According to rev-vdW-DF2, the reaction CH₃CH(CH₃)NCHCHNC(CH₃)CH₃* + O* → CH₃CH(CH₃)NCHCNC(CH₃)CH₃* + OH* on the Ni(111) surface has a d(C–H) at the transition state for the bond being cleaved of 1.45 Å, a d(H–O) at the transition state for the incipient bond of 1.27 Å, an imaginary frequency of the transition state (magnitude, rigid slab) of 1558 1/cm, a net atomic Bader charges summed over the adsorbate in the transition state of -1.22 e and a ZPE difference between transition state and initial state of -0.17 eV.
According to rev-vdW-DF2, the decomposition of chemisorbed or physisorbed CH₃C(C)C(C)CH₃ to surface-bound CH₃C(C)C(C)CH₂ and H on Al/Ru-terminated RuAl(110) has a d(C–H) at the transition state for the bond being cleaved of 1.41 Å, an imaginary frequency of the transition state (magnitude, rigid slab) of 744 1/cm, a net atomic Bader charges summed over the adsorbate in the transition state of -1.52 e and a ZPE difference between transition state and initial state of -0.15 eV.
At the rev-vdW-DF2 level, cyclo[C(CH)CCCHCH(O)]* + O* → cyclo[C(CH)CCCCH(O)]* + OH* on Ir(100) shows a d(C–H) at the transition state for the bond being cleaved of 1.37 Å, a d(H–O) at the transition state for the incipient bond of 1.29 Å, an imaginary frequency of the transition state (magnitude, rigid slab) of 1550 1/cm, a net atomic Bader charges summed over the adsorbate in the transition state of -1.80 e and a ZPE difference between transition state and initial state of -0.13 eV.
According to rev-vdW-DF2, the reaction CH₃C(CH₃)O* + O* → CH₃C(CH₂)O* + OH* on the W(110) surface has a d(C–H) at the transition state for the bond being cleaved of 1.50 Å, a d(H–O) at the transition state for the incipient bond of 1.18 Å, an imaginary frequency of the transition state (magnitude, rigid slab) of 1079 1/cm, a net atomic Bader charges summed over the adsorbate in the transition state of -1.95 e and a ZPE difference between transition state and initial state of -0.12 eV.
According to rev-vdW-DF2, CH₂CN* dissociation to CHCN* and H* on NiSi(010) with mixed Ni/Si termination (indexed with b < a < c) has a d(C–H) at the transition state for the bond being cleaved of 1.60 Å, an imaginary frequency of the transition state (magnitude, rigid slab) of 1124 1/cm, a net atomic Bader charges summed over the adsorbate in the transition state of -1.44 e and a ZPE difference between transition state and initial state of -0.19 eV.
According to rev-vdW-DF2, the reaction MoO2(acac)2* → MoO2(CH3C(O)CC(CH3)O)(acac)* + H* on Mo(110) precovered with 14.3 Zn per nm² (1.75 nm² cell, acac: acetylacetonate) has a d(C–H) at the transition state for the bond being cleaved of 1.66 Å, an imaginary frequency of the transition state (magnitude, rigid slab) of 984 1/cm, a net atomic Bader charges summed over the adsorbate in the transition state of -1.38 e and a ZPE difference between transition state and initial state of -0.22 eV.
According to rev-vdW-DF2, the reaction CH3CH2OH* → CH2CH2OH* + H* on Ru(0001) precovered with 11.8 F per nm² (1.02 nm² cell) (remark: the barrier may be too high, as the path starts above the reactants' lowest state) has a d(C–H) at the transition state for the bond being cleaved of 1.78 Å, an imaginary frequency of the transition state (magnitude, rigid slab) of 522 1/cm, a net atomic Bader charges summed over the adsorbate in the transition state of 0.16 e and a ZPE difference between transition state and initial state of -0.13 eV.
At the rev-vdW-DF2 level, the reaction Co(acac)3* → Co(CH3C(O)CHC(CH2)O)(acac)2* + H* on Co/Si-terminated CoSi(100) precovered with 10.2 H per nm² (1.56 nm² cell, acac: acetylacetonate) shows a d(C–H) at the transition state for the bond being cleaved of 1.65 Å, an imaginary frequency of the transition state (magnitude, rigid slab) of 851 1/cm, a net atomic Bader charges summed over the adsorbate in the transition state of -1.08 e and a ZPE difference between transition state and initial state of -0.23 eV.